At the r2SCAN+U+rVV10 shifted to the HSE06 gap level, CsMnRuCl6 (space group P312) shows a calculated absorption onset relative to the band gap of 0.03 eV, a threshold energy for direct absorption of 10 per micrometer of 2.18 eV, an optical absorption coefficient for vertical transitions at a wavelength of 589 nm of 1.5 per μm and an ideal solar cell efficiency for a 0.5 μm thick absorber with direct absorption only of 11.3 %. According to r2SCAN+rVV10 shifted to the HSE06 gap, KAuZrTe3 (space group P21/m) has a calculated absorption onset relative to the band gap of 0.46 eV, a threshold energy for direct absorption of 10 per micrometer of 1.55 eV, an optical absorption coefficient for vertical transitions at a wavelength of 589 nm of 13 per μm and an ideal solar cell efficiency for a 0.5 μm thick absorber with direct absorption only of 8.1 %.